DFT results

Calculations on BiCu3S3 (P2_12_12_1) (element: Cu, temperature: 600, vacancies: 0) with PET-MAD corrected by r2SCAN, by classical dynamics yield a log Dtr (or upper bound) for Cu in the ideal lattice at T = 600 K of -5.77 log₁₀ of cm²/s, a log₁₀ σ_Cu (ionic, 600 K, perfect crystal, MD with DFT-corrected potential, value or upper limit) of -0.78 S/cm and a Cu diffusion activation energy Ea (pristine crystal, MD with a DFT-corrected MLIP) of 0.33 eV. With PET-MAD corrected by r2SCAN+rVV10, by classical dynamics, we obtain for Cu6TeS2 (Fd-3m) (element: Cu, temperature: 600, vacancies: 0) a log Dtr (or upper bound) for Cu in the ideal lattice at T = 600 K of -4.83 log₁₀ of cm²/s, a log₁₀ σ_Cu (ionic, 600 K, perfect crystal, MD with DFT-corrected potential, value or upper limit) of 0.57 S/cm and a Cu diffusion activation energy Ea (pristine crystal, MD with a DFT-corrected MLIP) of 0.16 eV. Calculations on Cu15Se8 (Pmn2_1) (element: Cu, temperature: 600, vacancies: 0) with PET-MAD corrected by r2SCAN, by classical dynamics yield a log Dtr (or upper bound) for Cu in the ideal lattice at T = 600 K of -5.12 log₁₀ of cm²/s. With PET-MAD corrected by r2SCAN, by classical dynamics, we obtain for Cu7S4 (P1) (element: Cu, temperature: 600, vacancies: 0) a log Dtr (or upper bound) for Cu in the ideal lattice at T = 600 K of -5.25 log₁₀ of cm²/s and a Cu diffusion activation energy Ea (pristine crystal, MD with a DFT-corrected MLIP) of 0.22 eV.